tetragonal Ti₃Mn₂In intermetallic (#123) | r²SCAN, with independent particles | imaginary refractive index k of the film at 193 nm: 2.32 | film refractive index at 193 nm: 1.12 | thickness for OD 3 at 193 nm: 48 nm
rhombohedral bismuth vanadium oxide (Bi₆VO₁₂) (#148) | r²SCAN, with independent particles | imaginary refractive index k of the film at 193 nm: 1.39 | film refractive index at 193 nm: 2.20
tetragonal Fe₃Co intermetallic (#123) | r²SCAN, with independent particles | imaginary refractive index k of the film at 193 nm: 1.63 | film refractive index at 193 nm: 0.84
tetragonal zinc gallium tin antimonide (ZnGaSnSb₃) (#122) | r²SCAN+rVV10 with the gap of HSE06, with independent particles | imaginary refractive index k of the film at 193 nm: 2.42 | film refractive index at 193 nm: 0.96
CuZn2GaSe4 (I-4) | r²SCAN with the gap of HSE06, with independent particles | imaginary refractive index k of the film at 193 nm: 1.75 | film refractive index at 193 nm: 2.98
orthorhombic RbAu₃Ga₂ intermetallic (#62) | r²SCAN, with independent particles | imaginary refractive index k of the film at 193 nm: 1.35 | film refractive index at 193 nm: 1.17
layered perovskite distrontium iridium tetroxide | r²SCAN, with independent particles | imaginary refractive index k of the film at 193 nm: 0.80 | film refractive index at 193 nm: 2.44 | thickness for OD 3 at 193 nm: 129 nm
orthorhombic nickel titanium oxide (NiTi₂O₅) (#63) | r²SCAN with the gap of HSE06, with independent particles | imaginary refractive index k of the film at 193 nm: 1.01 | film refractive index at 193 nm: 2.64 | thickness for OD 3 at 193 nm: 102 nm
hexagonal CaNi₂Al intermetallic (#194) | r²SCAN, with independent particles | imaginary refractive index k of the film at 193 nm: 1.12 | film refractive index at 193 nm: 1.36
Cr₂AlB₂ MAB phase | r²SCAN, with independent particles | imaginary refractive index k of the film at 193 nm: 2.09 | film refractive index at 193 nm: 2.33
tetragonal barium tin antimonide (BaSnSb₂) (#140) | r²SCAN+rVV10, with independent particles | imaginary refractive index k of the film at 193 nm: 2.17 | film refractive index at 193 nm: 0.98
anti-CdI2-type Ti2O (P-3m1) | r²SCAN+D4, with independent particles | imaginary refractive index k of the film at 193 nm: 1.54 | film refractive index at 193 nm: 0.85